First-principles data

PBE gives the (001) surface of TiGe2O6 (C2) (5.9 Å film) a computed energy band gap of 2.8 eV.
MS2 gives Si_i^× in Si3Ge5 (No. 215) (32-atom cell, Si-rich growth conditions) (remark: doubtful: it includes the strain energy of another functional's geometry) a formation energy E_f of 4.7 eV.
r²SCAN+D4 gives Se_I (site 1 of 2) in 4H-CdI2 (1 of 16 replaced) a maximum local spin moment of 0.285 Bohr magnetons.
LDA predicts that Zn_In^× in InZnScO4 (No. 160) (supercell size: 28 atoms, reference: pure elements) has a formation energy E_f of 2.8 eV.